Simulation summary

Formula  Space group  System  Functional  Result  observed
Heusler MnCo2Ge  -  +1.5% biaxial strain in the (001) plane  DFT (LDA)  DOS near EF (about ±0.2 eV) 0.370 states/eV per atom; Fermi velocity averaged over the Fermi surface 4.453 10⁵ m/s; spin polarization near EF 65.82 %; maximum local spin moment 2.926 μB; MCA energy (positive for easy-axis anisotropy) -0.017 meV atom⁻¹; magnetocrystalline anisotropy energy density (positive for an easy axis) -0.243 MJ/m³  unstrained MnCo2Ge (Fm-3m): ordered moment 3.61 μB (for Mn, spin moment, neutron scattering)
AlTa3C4  C2/m  -  DFT (r2SCAN)  DOS near EF (about ±0.2 eV) 0.232 states/eV per atom  -
YGaSn  P6/mmm  on the lattice of PuGaSn  PBEsol+SOC  DOS near EF (about ±0.2 eV) 0.496 states/eV per atom  -
UWN4  P4/mmm  +1.5% biaxial strain in the (001) plane, other dimensions held  DFT (r2SCAN)  DOS near EF (about ±0.2 eV) 0.321 states/eV per atom; energy difference ΔE with respect to the unstrained lattice 11.38 meV atom⁻¹; average in-plane stress (tensile positive) 10.71 GPa  -